* NbMoAl₂ [P4mm]: DFT-r2SCAN calculated bandgap 0.00 eV
* FeNiZn₂(110) surface [P4/mmm], 5.5 Å thick layer: PBEsol+DMFT calculated bandgap 0.00 eV
* WMo₂VTe₈ [P-6m2], Cr_W center, 1/4 substitution: MACE-MPA-0 (machine-learned potential) (remark: doubtful: it includes the strain energy of another functional's geometry) substitution energy 0.56 eV
* Nb3Mo [Fm-3m]: DFT-r2SCAN electronic DOS in a window of about ±0.4 eV centered on the Fermi energy 1.078 states/eV per atom